crystal; symmetry; functional; calculated VBM–CBM gap [eV]
AgBS2; I-42d; DFT-PBEsol; 1.82
ordered In0.5Ga0.5S0.5Se0.5; No. 186; DFT-r2SCAN; 1.20
ordered Mg0.5Cd0.25Zn0.25S; No. 115; DD-RSH-CAM+SOC; 4.15
Hf2VMo2; R-3m; DFT-HSE06; 0.00